With DFT (PBEsol), we obtain for InAlN2 (space group P-4m2) a lowest Γ-point phonon frequency excluding acoustic modes (imaginary reported as negative) of 200.7 cm^-1.